Crystal	Symmetry	System	Functional	Electron work function [eV]
marcasite-type RuN₂ (120) surface	-	-	r2SCAN	4.4
hexagonal Th₅NiBi₃ (112̄0) surface	P6₃/mcm	spin-paired calculation	r2SCAN	3.6